Computed values

V2Te2O7F2 (P-1) by r2SCAN+U+rVV10 => first-order pressure coefficient of the electronic gap -50.7 meV/GPa, computed change in band gap per unit volumetric strain 2.20 eV, computed direct band gap deformation potential ∂E_g,dir/∂ln V 2.04 eV, logarithmic derivative of the magnetic moment with respect to volume 0.20, K 43.4 GPa
GdTe (Fm-3m) by r2SCAN+rVV10 => Gd 5d partial density of states at the Fermi level per eV per Gd atom 0.86, Gd 4f partial density of states at the Fermi level per eV per Gd atom 0.22, Te 5s partial density of states at the Fermi level per eV per Te atom 0.006, Te 5p partial density of states at the Fermi level per eV per Te atom 0.069